Calculated properties

According to HISS, V_As near the HfO2/GaAs(110) interface (site 0.9 Å inside GaAs from interface 1, where the upper (110) face of GaAs meets HfO2, with 3 Ga and 1 Hf nearest neighbours) (remark: one site in one model; includes a wider rearrangement of the stack; not converged with the cell's size; the same calculation in HSE06 missed its lab check) has a (+1/-1) charge transition level above the VBM of GaAs of 0.89 eV.
According to r2SCAN on r2SCAN+rVV10 geometries, a surface Ge atom (bonded to 2 Ge and Si, and to W of the adsorbate; 0.5 Å below the adsorbate-free surface's top heavy atom) beside reacted WF6 (split into F5W (on Ge and Si) and F (on Si)) on clean Si0.5Ge0.5(100)-p(2×2) with buckled dimers (adsorption density 0.82 nm⁻²) (remark: one random arrangement of the alloy; other products may be lower; less sure, as electrons probably drifted into a level that the hole pulls down) has a final-state Bader charge of Ge, including the core-hole charge of -0.49 e.
At the ωB97M-V/SMD//B3LYP-D4 level, the aqueous cleavage of the Si-Ge bond of Si(GeH3)(OH)2-GeH3 (a cluster model of SiGe) by HF2⁻ (4 further explicit waters, etchant at 1 mol/L, associative path) (remark: this method missed its lab check) shows a ΔE_elec of the reactant complex vs. separated reactants of -45.3 kJ mol⁻¹, an electronic energy of transition state 1 (silicon–fluorine bond formation) referenced to the infinitely separated reactants of -24.4 kJ mol⁻¹, an electronic energy of intermediate 1 (adduct) referenced to the infinitely separated reactants of -39.0 kJ mol⁻¹, an electronic energy of the second transition state (Si–Ge bond breaking) with respect to the isolated reactants of -26.9 kJ mol⁻¹, an Eel(INT2, bond cleaved, new group on the center) − Eel(separated reactants) of -39.5 kJ mol⁻¹ and a TS3 electronic energy relative to the sum of the isolated reactant energies (2-fold H transfer) of -21.3 kJ mol⁻¹.
At the PBE0-D3(BJ)//ωB97X-D3(BJ) level, the gas-phase dissociative electron attachment e⁻ + SbMe2(NEt2) → SbMe2 + NEt2⁻ (remark: not checked against measurements) shows a thermochemical threshold at 0 K of 1.49 eV.
According to DD-r2SCAN, oxygen-site carbon (C_O) in hexagonal lanthana (spin state with total moment 0 μB for defect charge +6 and 1 μB for defect charge +5, metastable form of the defect at charge +5) (remark: it has rearranged away from the named sites; one charge is never the lowest (negative U); an unsure charge correction; one vibration describes it poorly; the host also self-traps holes; such values missed their lab check) has a PL FWHM (0 K, hole capture, initial charge +5) of 0.38 eV.
According to rev-vdW-DF2, the reaction Ru(dmbd)(CO)3* → Ru(CH3C(CH)C(CH2)CH3)(CO)3* + H* on Ru(10-15) precovered with 5.9 O per nm² (1.69 nm² cell, dmbd: 2,3-dimethylbutadiene) (remark: this method missed its lab check on clean surfaces' barriers; the search may have missed a lower arrangement of the layer) has a barrier height from the adsorbed reactant to the transition state of 1.26 eV and an energy of the activated complex relative to the reactant in the gas phase of -1.98 eV.
According to r2SCAN+rVV10, the band of the bend of OH bonded to Si (the 2nd highest in wavenumber of 3 such; 2 modes per cell) at the reacting site before the step O-H* + O-MoOCl3* → (O)2MoOCl2* + HCl (earlier: MoOCl4 binds at O-H and loses Cl as HCl) on OH-terminated amorphous SiO2 (4.1 OH nm⁻²) (A_cell = 1.5 nm²) (remark: such values missed their lab check in r2SCAN+rVV10; one small patch, and a learned potential made the glass) has a harmonic freq. (intensity-weighted avg.) of 882 1/cm.
According to B3LYP-D4/C-PCM with 12 explicit outer waters, [Ge(C2H3NO2)(OH)4]²⁻ dissolved in water (octahedral, singlet, ligand bound by 1 O on N and 1 carbonyl O; ligand, in any protonation state: acetohydroxamate) has a mean bond length from Ge to the ligand's O on N of 1.948 Å, a mean bond length from Ge to the ligand's carbonyl O of 1.997 Å, an average Ge–O(hydroxide) bond length of 1.889 Å, a number of H-bonds donated by the solute to the outer waters of 1 and a number of HOH···solute hydrogen bonds from the outer waters of 10.
At the HSE06 level, N-decorated O vacancy near the interface of amorphous ZrO2 on amorphous SiO2 (1.2 Å deep in a-ZrO2, measured from interface 1) (remark: one site in one model; this method missed its lab check) shows a Fermi contact coupling of 14N at the atom carrying the most spin, charge state 0 of 19.0 MHz.
At the HSE06-D3(BJ)//r2SCAN+rVV10 level, the reaction O-H* + InMe2(dmp) → O-InMe(dmp)* + CH4 (first ligand exchange; dmp = 3-dimethylaminopropyl) on hydroxylated α-Al2O3(0001), with 15.3 bridging OH per nm² (1.37 nm² cell) (remark: not checked against measurements) shows a reaction energy with reactants and products at infinite separation of -1.39 eV, an overall reaction energy at the most favourable site found (isolated reactants → isolated products) of -1.46 eV, an energy of reaction with all products still adsorbed, relative to the isolated reactants of -1.64 eV and an E_des of the gas-phase product of 0.25 eV.
According to PBEsol on HSE06 geometries, an O vacancy (charge +1; spin moment 1 μB; 5.4 Å into the amorphous SiO2 from the interface at the C face (000-1) of 4H-SiC; nearest its centre are Si at 2.4 Å, O at 2.4 Å and O at 2.4 Å) in a stack of nitrided SiO2/4H-SiC (polar faces) (remark: atoms' shifts narrowly missed their lab check; one small model of the interface; the carrier is trapped on other atoms nearby) has an initial-state O 1s BE with the defect minus that without it, for one atom 2.8 Å from the defect center of 0.44 eV, an initial-state O 1s BE with the defect minus that without it, for one atom 3.0 Å from the defect center of 1.05 eV, an initial-state Si 2p BE with the defect minus that without it, for one atom 3.5 Å from the defect center of 0.76 eV, an initial-state Si 2p BE with the defect minus that without it, for one atom 3.8 Å from the defect center of 0.36 eV, an average initial-state O 1s BE shift due to the defect for 2 atoms 3.8 Å from its center of 0.49 eV and an initial-state Si 2p BE shift due to the defect for the atom with the lower of 2 distinct values 4.0 Å from its center of 0.23 eV.
At the HSE06 ΔSCF on r2SCAN+rVV10 geometries level, an F atom (in F5W; bonded to W; F-W 1.87 Å) of the adsorbed product of the step O-H* + WF6 → O-WF5* + HF on OH/H-terminated GaAs(110) (one OH on each top-layer Ga, one H on each top-layer As) (adsorption density 0.74 nm⁻²) (remark: its lab check passed, but had no case like this; the surface is metastable, as it has a lower form; the product may have lower forms; less sure, as electrons probably drifted into a level that the hole pulls down) shows a BE(F 1s) relative to E_vac of the surface prior to adsorption (single-line experimental calibration) of 689.80 eV.
According to PBE0-D3(BJ)//ωB97X-D3(BJ), the product complex of the gas-phase ligand exchange HfCl4 + In(CH3)3 → Hf(CH3)Cl3 + In(CH3)2Cl (singlet) (remark: not checked against measurements) has an enthalpy minus the summed enthalpies of the isolated reactants, all at 298 K of -70.9 kJ mol⁻¹.
At the harmonic transition-state theory on rev-vdW-DF2 level, the reaction Mo((CH3)3CN)2(N(CH3)2)2* → Mo((CH3)3CN)2(CH3NCH2)(N(CH3)2)* + H* on Mo(321) precovered with 3.0 N(CH3)2 per nm² (lateral cell area: 1.67 nm²) (remark: this method missed its lab check on clean surfaces' barriers; any barrier to entering the layer is left out; may be too fast, as any rise to the separated fragments isn't counted; further bonds break past the saddle) shows a log10(reaction probability per collision from the gas) at 300 °C, site blocking by the layer ignored of -15.2.
According to r2SCAN on HSE06 geometries, indium-site bismuth (Bi_In) in bixbyite indium(III) oxide (Ia-3) (charge +1, spin 1/2, on the In site with 6 O at a mean 2.19 Å, about C2 symmetry, nucleus: In with 6 O at 2.15 to 2.20 Å, 3.89 Å from the atom with the most spin, mean of 2 alike) (remark: the isotropic part lacks core polarization) has an isotropic part of the ¹¹⁵In hyperfine interaction of 25.6 MHz and an anisotropic ¹¹⁵In hyperfine interaction constant b (A∥ = a + 2b) of 1.18 MHz.
According to r2SCAN, tantalum-site iridium (Ir_Ta) in hexagonal Ta2AlC (P6_3/mmc) (remark: not checked against measurements) has a dissolution energy of Ir with elemental bulk Ir and Ta as reference states of 2.02 eV.
At the r2SCAN level, an excess oxygen atom in a-W39Si23N38 (mean of the model structures) (remark: not checked against measurements; a cell of the glass isn't fully settled; the settled glass's own saddles weren't calculated, which makes the barrier unsure; a lower path may have been missed; a learned potential made the glass) shows a zero-point correction to the activation energy of permeation (from triplet O2 gas) of 0.02 eV.
At the PBEsol level, chemical (antisite) disorder in cubic trichromium silicide (Pm-3n) (LRO parameter η = 0.75 (η = 1 perfectly ordered, η = 0 random), spins initialized parallel) shows a typical nearest-neighbour Si–Si separation of 2.54 Å, a typical distance d(Si–Cr) to the closest Cr atom of 2.48 Å and a typical nearest-neighbour Cr–Cr separation of 2.22 Å.
At the DD-r2SCAN level, P on C's site next to Sc on Si's site in 4H-SiC (P63mc) (on the quasi-cubic site of C and the quasi-cubic site of Si, net spin 1 μB at charge +1 and 0 μB at charge 0) (remark: such barriers missed their lab check, and real ones can be far lower) shows an activation barrier for capture of a hole at charge 0, Marcus model of 0.00 eV.
At the HSE06-D3(BJ)//r2SCAN+rVV10 level, the etch step *InCl + HCl(g) → *InCl-Cl + H (on 1 O) (HCl splitting its H-Cl bond; once the site has reacted with 1 HCl) on bare amorphous InGaZnO4 (at a site with one In that starts bonded to O at 1.96, O at 2.01, O at 2.13 and O at 2.22 Å, 1.16 nm² cell) (remark: one patch of a glass that a learned potential made; the reference surface relaxed to a lower form; the site starts with other ligands than the equation's) shows a calculated HOMO–LUMO gap of the thin slab before the step, including surface states of 2.87 eV, an E_HOMO − E_vac of the slab before reaction of -7.83 eV, a vacuum-aligned LUMO level of the starting slab of -4.96 eV and a calculated E_gap (thin slab, incl. surface states, products adsorbed) of 2.76 eV.
At the transition-state theory with Eckart tunneling on ωB97M-V//ωB97X-D3(BJ) level, the vapor-phase conversion of AlH(CH3)2 to Al(CH3C(O)O)(CH3)2 by protonolysis with CH3C(O)OH (byproduct H2) (remark: this method missed its lab check on rates; in ωB97M-V at 300 °C it's limited by collisions, so only an upper bound; overstated, as the saddle lies below the reactants) shows a log10 of the per-collision reaction probability at 100 °C in the high-pressure limit of 0.0, a log10 of the per-collision reaction probability at 200 °C in the high-pressure limit of 0.0, a log10 of the per-collision reaction probability at 300 °C in the high-pressure limit of 0.0 and a log10 of the per-collision reaction probability at 400 °C in the high-pressure limit of 0.0.
According to r2SCAN+rVV10, the etch step (*Ge)GeF3 → *GeF + GeF2(g) (GeF2 leaving; once the site has reacted with 2 HF) on Ge(110) surface with each topmost Ge atom bonded to one H atom (1.36 nm² slab model) (remark: may include the relief of strain in an etched pit) has a change in outward dipole moment per cell after the reaction step and removal of any gaseous product, relative to the surface before the step of 0.32 e Å.
According to RPBE//r2SCAN+rVV10, the etch step (*N)3Si(NH2) + HF(g) → (*N)2SiF(NH2) + *NH (HF breaking the Si-N back bond) on β-Si3N4(10-10) slab capped with 4.5 NH2/nm² and 4.5 NH/nm² (1.32 nm² slab model) (remark: r2SCAN+rVV10 missed its lab check on barriers; a higher saddle may lie on the way) has an activation energy from the adsorbed state of 1.67 eV, a barrier height relative to the separated reactants of 1.17 eV and a backward barrier of 1.35 eV.
According to r2SCAN on HSE06 geometries, magnesium-site sodium paired with oxygen-site nitrogen (Na_Mg–N_O) in rock-salt magnesia (charge 0, spin 1, about C2v symmetry, nucleus: O with 6 Mg at 2.09 to 2.11 Å, 3.01 Å from the atom with the most spin, mean of 2 alike) has an oxygen-17 quadrupole coupling constant (QCC) of -0.34 MHz and an atomic spin population (Voronoi partitioning) of -0.004 electrons.